{"formula": "dissociation of SiH2OCH3* into SiHOCH3* and H* on the Si-terminated HfSi(210) surface (lattice parameters b < c < a)", "xc": "harmonic transition-state theory on rev-vdW-DF2", "remark": "this method missed its lab check on barriers", "log10 of the rate constant of the forward reaction in s⁻¹ at 200 °C": 11.1, "log10 of the rate constant of the forward reaction in s⁻¹ at 300 °C": 11.5, "log10 of the rate constant of the forward reaction in s⁻¹ at 400 °C": 11.8, "log10(k_rev/s⁻¹) at 300 °C, per site at unit coverages": 11.6}
{"formula": "an extra K atom in amorphous Y2O3", "case": "charge +1, Fermi level at mid-gap, mean over cells' lowest sites", "xc": "HSE06 on r2SCAN geometries", "remark": "not checked against measurements; a learned potential made the glass; the glass settled further in some cells", "solution energy referenced to the isolated K atom [eV]": -0.99}
{"formula": "diamond-cubic germanium", "sg": "Fd-3m, cubic", "case": "S–vacancy pair (SGe–VGe), at the measured lattice, charge +1, spin 1/2, about Cs symmetry, nucleus: Ge with 4 Ge at 2.44 to 2.47 Å, 4.19 Å from the atom with the most spin, mean of 2 alike", "xc": "r2SCAN on HSE06 geometries", "remark": "probably depends on the cell's size; sensitive to the k-mesh; rough, as it's sensitive to the k-mesh; the isotropic part lacks core polarization", "⁷³Ge Fermi contact hyperfine interaction [MHz]": -7.01, "b(⁷³Ge) (hyperfine tensor with A∥ = a + 2b) [MHz]": -2.41}
{"formula": "Co diffusion along the (10-11)[1-210] symmetric tilt grain boundary in hcp Ru", "xc": "RPBE", "remark": "the same calculation in r2SCAN missed its lab check", "Arrhenius activation energy for diffusion along [1-210], including any point-defect formation term [eV]": 3.73, "Arrhenius activation energy for diffusion along [10-1-2], including any point-defect formation term [eV]": 4.27, "minimum activation energy over directions, referenced to bulk diffusion [eV]": -0.85, "activation energy in the easiest direction minus the bulk value, plus the segregation energy [eV]": -1.22}
{"formula": "the reaction CH3OH* → CH2OH* + H* on Ir(111) precovered with 3.1 acac per nm²", "case": "1.61 nm² cell, acac: acetylacetonate", "xc": "r2SCAN+rVV10//rev-vdW-DF2", "remark": "the same calculation in rev-vdW-DF2 missed its lab check on clean surfaces' barriers; the layer has a lower arrangement that the search missed; the search may have missed a lower arrangement of the layer; it binds differently on the clean surface; the clean surface's cell may differ in width", "coverage-induced shift of the transition-state energy from its clean-surface value, both relative to the gas phase [eV]": 0.81}
{"formula": "HfSSe/ZrS2 heterobilayer, HfSSe top layer (S-Hf-Se from below) offset by 1/6 of the cell's long diagonal from AbC CbA stacking", "case": "site labels read bottom to top with capitals for anions, layers strained to one common lattice, AbC AcB stacking at 1/3", "xc": "r2SCAN+rVV10", "remark": "not checked against measurements", "relative stacking energy (AbC AcB set to zero) [meV per unit cell]": 38.09, "interlayer spacing d (between the facing atomic planes) [angstrom]": 3.358, "potential step (top vacuum minus bottom vacuum) [mV]": -14.7}
{"formula": "zinc-blende gallium phosphide", "case": "Nb substituting for Ga (NbGa), charge +1, spin 1/2, about D2d symmetry, nucleus: P with 4 Ga at 2.35 to 2.36 Å, 4.55 Å from the atom with the most spin, mean of 4 alike", "xc": "HSE06", "remark": "the isotropic part lacks core polarization", "isotropic component of the phosphorus-31 hyperfine tensor [MHz]": -1.29, "³¹P anisotropic hyperfine coupling constant b (A∥ = a + 2b) [MHz]": 0.95}
{"formula": "Si-Cl acid hydrolysis of Si(SiH3)3-Cl with H3O⁺ (halogen-etched Si cluster model, aqueous)", "case": "associative attack at 1 molar etchant, with 2 more water molecules included explicitly", "xc": "LC-ωPBE-D3(BJ)/SMD//B3LYP-D4", "remark": "this method missed its lab check; the change with temperature is unreliable; rough, as its top isn't a saddle; probably too high, as the hydronium must stay beside the bond", "log10 of the Eyring rate constant per bond (s⁻¹) at 80 °C and 1 M etchant": -0.9, "log10 of the Eyring rate constant per bond (s⁻¹) at 160 °C and 1 M etchant": 0.0}
{"formula": "amorphous Ga-Zn oxide (Ga:Zn = 1:5)", "case": "O atom (bonded to 1 Ga and 3 Zn; 3.40 Å from the defect) at an O vacancy holding one H (charge -1; as H on metal; the missing O was bonded to 1 Ga and 3 Zn; nearest metals Ga at 1.7 Å, Zn at 1.8 Å, Zn at 2.3 Å, Zn at 2.6 Å and Zn at 3.1 Å)", "xc": "r2SCAN", "remark": "such values missed their lab check; a learned potential made the glass; it may ionize in a larger cell; metals trap two of the electrons, and in HSE06 such forms are almost never as stable as charge +1", "¹⁷O NMR quadrupolar coupling parameter C_Q [MHz]": 2.88, "asymmetry parameter of the nuclear quadrupole interaction": 0.73}
{"formula": "transition state of the gas-phase insertion Pt(CH3)3Cp + SiHCl → Pt(SiHClCH3)(CH3)2Cp", "case": "singlet PES", "xc": "ωB97X-D3(BJ)", "absolute frequency of the imaginary mode [1/cm]": 180, "net Hirshfeld charge on the first reactant moiety [e]": 0.15}
{"formula": "one Br atom on free-standing monolayer h-BN with a four-atom hole (one B and its three neighbours)", "case": "at the TS for diffusion through the layer", "xc": "HSE06-D3(BJ) on r2SCAN+rVV10 geometries", "remark": "bonds of the sheet break open", "net spin magnetisation [μB]": 1, "calculated occupied–unoccupied gap at the Brillouin-zone centre (68-atom periodic sheet) [eV]": 0.79}
{"formula": "am-Al2O3 with a surface F concentration of 7.2 at./nm²", "case": "O atom (bonded to C) of intact adsorbed CO2, surface concentration Γ = 0.90 nm⁻²", "xc": "r2SCAN on r2SCAN+rVV10 geometries", "remark": "one small patch, and a learned potential made the glass; the surface is metastable, as it has a lower form", "ground-state Bader charge of O [e]": -1.04}
{"formula": "HCHO* decomposition to CH2* and O* on the (110) face of molybdenum carrying 2.3 acetylacetonate groups per square nanometer", "case": "1.75 nm² cell, acac: acetylacetonate", "xc": "rev-vdW-DF2", "remark": "this method missed its lab check on clean surfaces' barriers; the layer has a lower arrangement that the search missed; any barrier to entering the layer is left out", "TS energy vs. gas-phase reactant [eV]": -1.50}
{"formula": "wurtzite AlN", "sg": "P63mc", "case": "Mg on Al's site next to Ti on Al's site, charge +1, spin 1/2, about Cs symmetry, nucleus: Al with 4 N at 1.89 Å, 2.87 Å from the atom with the most spin", "xc": "PBEsol on HSE06 geometries", "²⁷Al C_Q [MHz]": 1.43, "∫(ρ↑ − ρ↓) dV over the atom's Voronoi cell [electrons]": -0.003}
{"formula": "solid Fe(C5H4Br)2 (C5H4Br has SMILES Brc1ccc[cH-]1)", "case": "molecular crystal, P21, Z = 2 (primitive cell)", "xc": "rev-vdW-DF2", "mean distance between bonded iron and carbon atoms [angstrom]": 2.035, "minimum intermolecular C–H distance [angstrom]": 2.62, "shortest nonbonded H...H distance between molecules [angstrom]": 2.18, "minimum intermolecular Br–C distance [angstrom]": 3.43}
{"formula": "zircon-type ZrSiO4", "case": "In interstitial migration, path: the lowest for long-range travel along one line, charge +3", "xc": "PBEsol", "remark": "a rival form or path lies close; not checked against measurements", "volume of migration, defined as +∂E_m/∂p [Å3]": 0.1, "strain derivative of the migration barrier for biaxial strain in the (001) plane (tensile positive) [meV/%]": -218, "strain coefficient of the migration energy under uniaxial tension along [100] [meV/%]": -103}